Calculated properties

At the r2SCAN shifted to the HSE06 gap level, NaHg₂AcF₈ in P2/m shows a n(0) of 1.61, an electronic dielectric constant of 2.58, a refractive index n (λ = 589 nm) of 1.63, a birefringence Δn at long wavelengths of 0.031, a Δn(589 nm) of 0.034 and a reciprocal dispersive power of 46.